{"compound": "amorphous SiO2", "system": "one He atom, at one cell's bottleneck, in a ring of 6 Si and 6 O atoms, centred 2.31 Å from the nearest atom of the undisturbed glass, closest contact He to O 2.47 Å", "method": "rev-vdW-DF2 on r²SCAN+rVV10 geometries", "remark": "not checked against measurements; a learned potential made the glass", "barrier to permeation (highest point of the easiest path through the glass, relative to the free gas) [eV]": 0.20, "barrier to diffusion (highest point of the easiest path through the glass, relative to the lowest site) [eV]": 0.25}
{"compound": "non-crystalline Nb2O5", "system": "one He atom, at one cell's bottleneck, in a ring of 6 Nb and 6 O atoms, centred 1.95 Å from the nearest atom of the undisturbed glass, closest contact He to O 2.25 Å", "method": "PBE0-D3(BJ) on r²SCAN+rVV10 geometries", "remark": "not checked against measurements; a learned potential made the glass", "barrier to permeation (highest point of the easiest path through the glass, relative to the free gas) [eV]": 0.53, "barrier to diffusion (highest point of the easiest path through the glass, relative to the lowest site) [eV]": 0.58}
{"compound": "porous organosilicate glass (SiCOH) with two methyl groups to three Si (modelled as Si27C18O45H54)", "system": "one Ne atom, at one cell's bottleneck, centred 2.69 Å from the nearest atom of the undisturbed glass, closest contact Ne to H 2.71 Å", "method": "PBE0-D3(BJ) on r²SCAN+rVV10 geometries", "remark": "not checked against measurements; the glass is a bond-switching model; a lower path may be missing; the top is approximate, as no saddle converged", "barrier to permeation (highest point of the easiest path through the glass, relative to the free gas) [eV]": -0.04, "barrier to diffusion (highest point of the easiest path through the glass, relative to the lowest site) [eV]": 0.03}
{"compound": "phosphosilicate glass with one P to eight Si (modelled as Si32P4O74)", "system": "one triplet O2 molecule, at one cell's bottleneck, centred 2.11 Å from the nearest atom of the undisturbed glass, closest contact O to O 2.49 Å", "method": "r²SCAN+rVV10", "remark": "not checked against measurements; the glass is a bond-switching model; the search can miss sites where the gas takes an electron or reacts", "barrier to permeation (highest point of the easiest path through the glass, relative to the free gas) [eV]": 0.53, "barrier to diffusion (highest point of the easiest path through the glass, relative to the lowest site) [eV]": 0.83, "zero-point correction to the barrier to permeation [eV]": 0.04}
{"compound": "SiO2 (amorphous, Si:OH = 6:1, model formula Si36O75H6)", "system": "one CO molecule, at one cell's bottleneck, in a ring of 7 Si and 7 O atoms, centred 2.08 Å from the nearest atom of the undisturbed glass, closest contact O to O 2.45 Å", "method": "rev-vdW-DF2 on r²SCAN+rVV10 geometries", "remark": "not checked against measurements; the glass is a bond-switching model", "barrier to permeation (highest point of the easiest path through the glass, relative to the free gas) [eV]": 1.04, "barrier to diffusion (highest point of the easiest path through the glass, relative to the lowest site) [eV]": 1.30}
{"compound": "amorphous SiCN:H with a hydrogen content of 39 at.% (simulation cell Si36N22C28H54)", "system": "one HF molecule", "method": "rev-vdW-DF2 on r²SCAN+rVV10 geometries", "remark": "not checked against measurements; the glass is a bond-switching model; for the intact gas, which may also react with the glass; in some cells a lower path may be missing, or the barrier is only a lower bound for its path, or the top is approximate, as no saddle converged, or what the saddle joins is unconfirmed", "barrier to permeation (highest point of the easiest path through the glass, relative to the free gas, median over 5 cells) [eV]": -0.10, "barrier to diffusion (highest point of the easiest path through the glass, relative to the lowest site, median over 5 cells) [eV]": 0.63}
{"compound": "non-crystalline Si4O5N2", "system": "one triplet O2 molecule, at one cell's bottleneck, in a ring of 6 Si, 3 N and 3 O atoms, centred 1.85 Å from the nearest atom of the undisturbed glass, closest contact O to O 2.47 Å", "method": "r²SCAN+rVV10", "remark": "not checked against measurements; a learned potential made the glass; the search can miss sites where the gas takes an electron or reacts", "barrier to permeation (highest point of the easiest path through the glass, relative to the free gas) [eV]": 0.92, "barrier to diffusion (highest point of the easiest path through the glass, relative to the lowest site) [eV]": 1.25, "zero-point correction to the barrier to permeation [eV]": 0.06}
{"compound": "non-crystalline HfO2", "system": "one Kr atom, at one cell's bottleneck, centred 1.18 Å from the nearest atom of the undisturbed glass, closest contact Kr to O 2.43 Å", "method": "rev-vdW-DF2 on r²SCAN+rVV10 geometries", "remark": "not checked against measurements; a learned potential made the glass; bonds of the glass change; the gas only turns or shifts at the saddle; the barrier is only a lower bound for its path; a lower path may be missing", "barrier to permeation (highest point of the easiest path through the glass, relative to the free gas) [eV]": 7.30, "barrier to diffusion (highest point of the easiest path through the glass, relative to the lowest site) [eV]": 4.94}
{"compound": "hydrogenated amorphous silicon nitride (SiN:H) with 20% H (modelled as Si44N62H26)", "system": "one CO molecule, at one cell's bottleneck, centred 1.47 Å from the nearest atom of the undisturbed glass, closest contact C to H 1.99 Å", "method": "PBE0-D3(BJ) on r²SCAN+rVV10 geometries", "remark": "not checked against measurements; the glass is a bond-switching model; for the intact gas, which may also react with the glass; what the saddle joins is unconfirmed", "barrier to permeation (highest point of the easiest path through the glass, relative to the free gas) [eV]": 3.15, "barrier to diffusion (highest point of the easiest path through the glass, relative to the lowest site) [eV]": 2.99}
{"compound": "Si40O40N18C10H14 model of amorphous SiOCN with 11 at.% hydrogen", "system": "one He atom, at one cell's bottleneck, in a ring of 11 Si, 2 C, 2 N and 7 O atoms, centred 2.25 Å from the nearest atom of the undisturbed glass, closest contact He to H 2.28 Å", "method": "r²SCAN on r²SCAN+rVV10 geometries", "remark": "not checked against measurements; the glass is a bond-switching model", "barrier to permeation (highest point of the easiest path through the glass, relative to the free gas) [eV]": 0.06, "barrier to diffusion (highest point of the easiest path through the glass, relative to the lowest site) [eV]": 0.06}
{"compound": "non-crystalline Al2O3", "system": "one N2 molecule, at one cell's bottleneck, in a ring of 5 Al and 5 O atoms, centred 1.66 Å from the nearest atom of the undisturbed glass, closest contact N to Al 2.02 Å", "method": "r²SCAN on r²SCAN+rVV10 geometries", "remark": "not checked against measurements; a learned potential made the glass; bonds of the glass change; for the intact gas, which may also react with the glass; the gas is partly an ion, which semilocal DFT favours; a lower path may be missing", "barrier to permeation (highest point of the easiest path through the glass, relative to the free gas) [eV]": 5.38, "barrier to diffusion (highest point of the easiest path through the glass, relative to the lowest site) [eV]": 4.31}
{"compound": "hydrogenated amorphous carbon with 36 atomic percent hydrogen (simulated as C96H54)", "system": "one NH3 molecule, at one cell's bottleneck, centred 1.77 Å from the nearest atom of the undisturbed glass, closest contact H to H 1.65 Å", "method": "r²SCAN on r²SCAN+rVV10 geometries", "remark": "not checked against measurements; the glass is a bond-switching model; for the intact gas, which may also react with the glass", "barrier to permeation (highest point of the easiest path through the glass, relative to the free gas) [eV]": 1.40, "barrier to diffusion (highest point of the easiest path through the glass, relative to the lowest site) [eV]": 1.65}
{"compound": "amorphous silicon oxycarbide with 9% C and no H (modelled as Si42C10O64)", "system": "one CH4 molecule, at one cell's bottleneck, in a ring of 9 Si and 9 O atoms, centred 2.44 Å from the nearest atom of the undisturbed glass, closest contact H to O 2.21 Å", "method": "rev-vdW-DF2 on r²SCAN+rVV10 geometries", "remark": "not checked against measurements; the glass is a bond-switching model", "barrier to permeation (highest point of the easiest path through the glass, relative to the free gas) [eV]": 0.79, "barrier to diffusion (highest point of the easiest path through the glass, relative to the lowest site) [eV]": 1.13}
{"compound": "organosilicate glass (SiCOH) with CH2 as a quarter of its bridges (modelled as Si32C16O48H32)", "system": "one NH3 molecule, at one cell's bottleneck, centred 1.67 Å from the nearest atom of the undisturbed glass, closest contact H to O 2.08 Å", "method": "r²SCAN on r²SCAN+rVV10 geometries", "remark": "not checked against measurements; the glass is a bond-switching model", "barrier to permeation (highest point of the easiest path through the glass, relative to the free gas) [eV]": 0.24, "barrier to diffusion (highest point of the easiest path through the glass, relative to the lowest site) [eV]": 0.48}
{"compound": "hydrogenated amorphous silicon carbide (SiC:H) with 42% H (modelled as Si40C44H60)", "system": "one NO molecule", "method": "PBE0-D3(BJ) on r²SCAN+rVV10 geometries", "remark": "not checked against measurements; the glass is a bond-switching model; the search can miss sites where the gas takes an electron or reacts; for the intact gas, which may also react with the glass; in some cells the gas is partly an ion, which semilocal DFT favours, or the barrier is only a lower bound for its path, or a lower path may be missing, or what the saddle joins is unconfirmed, or the top is approximate, as no saddle converged", "barrier to permeation (highest point of the easiest path through the glass, relative to the free gas, median over 5 cells) [eV]": 1.40, "barrier to diffusion (highest point of the easiest path through the glass, relative to the lowest site, median over 5 cells) [eV]": 1.51}
{"compound": "hydrogenated amorphous silicon, with 10% H (modelled as H12Si108)", "system": "one H2 molecule, at one cell's bottleneck, in a ring of 7 Si atoms, centred 1.97 Å from the nearest atom of the undisturbed glass, closest contact H to Si 1.94 Å", "method": "rev-vdW-DF2 on r²SCAN+rVV10 geometries", "remark": "not checked against measurements; a learned potential made the glass; for the intact gas, which may also react with the glass", "barrier to permeation (highest point of the easiest path through the glass, relative to the free gas) [eV]": 1.54, "barrier to diffusion (highest point of the easiest path through the glass, relative to the lowest site) [eV]": 1.61}